Calculated properties

the reaction SiI2N(C(CH3)(NCH3))(CH3)* → SiIN(C(CH3)(NCH3))(CH3)* + I* on Si-terminated CoSi2(111) / rev-vdW-DF2 (remark: not checked against measurements) / reaction energy for separately adsorbed reactants and products: -0.37 eV
(0001) surface of β-Si3N4 with 6.0 OH and 6.0 NH groups per square nanometre, reaction O-H* + RuCpEt(CO)2 → O-Ru(C5H5)(CO)2* + C2H6 (RuCpEt(CO)2 = dicarbonyl(cyclopentadienyl)(ethyl)ruthenium), 1.50 nm² surface unit cell / rev-vdW-DF2//r²SCAN+rVV10 (remark: not checked against measurements; the slab has a lower form) / reaction energy with the products still adsorbed, referenced to the separated reactants: -0.97 eV / overall energy change of reaction from isolated reactants to isolated products: -0.72 eV / desorption energy of the gaseous by-product: 0.25 eV